DFT results

a shorted capacitor of polar (Pca21) Hf0.5Zr0.5O2 (001) between Mo(110) electrodes (8 cation planes thick, ordered alloy, bcc Mo strained to fit the film, abrupt single-domain model, polarization counted from cubic fluorite, with Zn in place of all the outermost cations and 1 O removed for each outermost cation at its top interface, polarized toward the top interface, planes counted from the interface that the polarization points away from) was studied in r2SCAN+rVV10 (remark: not checked against measurements; the film became distorted at an interface), where its out-of-plane polar offset Δz(cation–anion) at cation plane 2 equals 0.28 Å, its out-of-plane polar offset Δz(cation–anion) at cation plane 3 equals 0.29 Å, its out-of-plane polar offset Δz(cation–anion) at cation plane 4 equals 0.30 Å, its out-of-plane polar offset Δz(cation–anion) at cation plane 5 equals 0.30 Å, its out-of-plane polar offset Δz(cation–anion) at cation plane 6 equals 0.30 Å and its out-of-plane polar offset Δz(cation–anion) at cation plane 7 equals 0.18 Å.